Calculated properties

Formula & Case & Functional & Remark & O 1s core ionization energy (relative to the vacuum level of the surface with no adsorbate, calibrated using one experimental peak) [eV] & O 1s BE shift from the substrate signal [eV] \\
\hline
hydroxylated α-Al$_{2}$O$_{3}$(0001) surface with 15.3 bridging OH groups per nm² & surface O atom (bonded to H and Al, and to Al of the adsorbate; accepting an H bond from O, donating an H bond to O; 0.4 Å above the adsorbate-free surface's top heavy atom) beside intact adsorbed AlMe, surface coverage 0.73 nm⁻² & HSE06 ΔSCF on r2SCAN+rVV10 geometries & its lab check passed, but had no case like this; at best metastable, as a reacted form is lower; a bond of the surface opens & 535.24 & 1.09 \\